DFT results

compound	space group	system	functional	formation enthalpy [eV]
Zr$_4$MnBi$_2$	I4/mcm, tetragonal	neutral V$_{\mathrm{Zr}}$, Zr-rich	r²SCAN	2.41
Hf$_2$Au	I4/mmm, tetragonal	neutral V$_{\mathrm{Au}}$, Au-rich	r²SCAN	2.31
AlV$_3$O$_9$	C2/c, monoclinic	neutral Vac$_{\mathrm{O}}$, site 8f at 0.17 0.04 0.85, O-rich	r²SCAN	3.32
La3CuGeS7	P63	neutral S vacancy, site 6c at 0.11 0.59 0.73, S-rich	r²SCAN	2.02
Ba$_3$Sc$_2$Cr$_2$As$_2$O$_5$	I4/mmm, tetragonal	neutral V$_{\mathrm{O}}$, site 8g at 0 0.5 0.08, O-rich	r²SCAN	5.17
LaIrSi3	I4mm	neutral Ir vacancy, Ir-rich	r²SCAN	4.07
C$_{16}$H$_{12}$Ag$_2$N$_8$	P$\bar{1}$, triclinic	neutral V$_{\mathrm{C}}$, site 2i at 0.43 0.39 0.61, C-rich	r2SCAN+rVV10	0.25
Ge$_3$Si$_2$O(PO$_4$)$_6$	P$\bar{3}$1c, trigonal	neutral V$_{\mathrm{O}}$, site 12i at 0.14 0.47 0.31, O-rich	r²SCAN	4.39